DFT results

r²SCAN+rVV10 predicts that hexagonal Pd₂Si (0001) on top of orthorhombic CaSc₂O₄ (100) (remark: this method failed a lab check: work of separation) has a work of separation of 1.10 J/m².

r²SCAN+rVV10 with HSE06 band edges gives rhombohedral AgScO₂ (011̄2)/tetragonal GeO₂ (100) a valence offset (film less substrate) of 2.40 eV and a conduction offset (film less substrate) of 2.17 eV.

r²SCAN+rVV10 predicts that α-CdP₂ (010) on top of orthorhombic Si₂N₂O (110) has a work of separation of 0.75 J/m², a shortest distance across of 2.24 Å and an interface dipole of -2.12 eV.

r²SCAN+rVV10 gives Im-3m Fe(110) on I-4 Zr3Te(110) a work of separation of 4.19 J/m², a shortest distance across of 2.21 Å and a contact potential of 1.50 eV.

DFT (r2SCAN) predicts that crystalline NbAlN₂ deposited on amorphous HfO₂ (remark: a learned potential made the glass; this method failed its lab check) has an effective work function of 4.227 eV.

r²SCAN+rVV10 predicts that trigonal Se (101̄0) on top of PbFCl-type LaSF (001) has a work of separation of 0.26 J/m², a shortest distance across of 3.19 Å and an interface dipole of -0.22 eV.

r²SCAN+rVV10 predicts that Ta₂NiSe₆ in bilayer form has a normal stiffness of 57.3 GPa/nm, a shear stiffness of 19.8 GPa/nm and a gap between the layers' outermost nuclei of 2.538 Å.

r²SCAN+rVV10 with HSE06 band edges gives wurtzite-derived Mg₂PN₃ (100)/orthorhombic LaGaO₃ (110) a valence offset (film less substrate) of 2.81 eV and a conduction offset (film less substrate) of 2.45 eV.

DFT (r2SCAN) gives AlGaN₂ (101̄0) contacted by Ti₂Pd₃ an interface energy of 0.42 J/m².

DFT (r2SCAN) gives Te in place of Si at the interface of TiN(001) on Si(001) (0.67×10¹⁴ per cm²) (remark: the reference site may not be converged; an idealized interface; this method failed its lab check) a segregation energy (from the interior of Si) of -2.61 eV.

r²SCAN+rVV10 gives P-3m1 La2O3(0001) on Fm-3m Rh(111) (remark: this method missed its lab check) an electronic permittivity of the film along the normal of 4.42.

DFT (r2SCAN) predicts that InGaAs₂ (110) contacted by LaSi has an interface energy of -0.54 J/m².

DFT (r2SCAN) predicts that Si (111) contacted by NiSi, with As segregation has an interface energy of 1.10 J/m².

r²SCAN+rVV10 predicts that orthorhombic PtGe₂ (110) on top of rhombohedral CdCN₂ (011̄2) has a shortest distance across of 2.05 Å and an interface dipole of 0.67 eV.

r²SCAN+rVV10 with HSE06 band edges predicts that P63/mmc Ti2AlC(0001) on P42/mnm FeGa3(111) (remark: this method failed a lab check: a barrier's change between two metals on one substrate) has an electron barrier of 0.26 eV and a hole barrier of 0.66 eV.

r²SCAN+rVV10 gives Pnnm RuSb2(110) on Cmcm InPO4(001) a shortest distance across of 2.10 Å and an interface dipole of -0.06 eV.

r²SCAN+rVV10 predicts that BaO-terminated BaSnO₃ (001) covered by Pd (111) (remark: this method failed a lab check: a work of adhesion's change between two substrates) has a work of separation of 0.94 J/m², a work of adhesion (at most twice the metal's surface energy) of 0.94 J/m² and a contact angle of 120 degrees.

r²SCAN+rVV10 with HSE06 band edges gives LiYF₄ (112) covered by Tl (0001) an electron barrier of 3.44 eV.

r²SCAN+rVV10 predicts that HfSiO₄ (100) covered by Ag (111) (remark: this method failed a lab check: a work of adhesion's change between two substrates) has a work of separation of 0.67 J/m², a work of adhesion (at most twice the metal's surface energy) of 0.67 J/m² and a contact angle of 117 degrees.

r²SCAN+rVV10 predicts that I-42d ZnSiAs2(110) on P-4m2 Ga2AsP(100) [zincblende (110)] (remark: not checked against measurements) has a valence offset (film less substrate) of 0.07 eV and a conduction offset (film less substrate) of 0.01 eV.

DFT (r2SCAN) predicts that 3C-SiC (001) contacted by Rh has an interface energy of 0.44 J/m².

r²SCAN+rVV10 gives cubic YH₂ (110) on top of orthorhombic InGaN₂ (100) [wurtzite (11-20)] a shortest distance across of 2.02 Å and an interface dipole of -1.79 eV.

r²SCAN+rVV10 predicts that hexagonal Pd₂Ge (101̄1) on top of rhombohedral AgScO₂ (011̄2) has a shortest distance across of 1.87 Å and an interface dipole of 0.88 eV.

r²SCAN+rVV10 with HSE06 band edges predicts that tetragonal CuAlSe₂ (101)/cubic Y₃Al₅O₁₂ (110) has a valence offset (film less substrate) of 2.61 eV and a conduction offset (film less substrate) of -1.33 eV.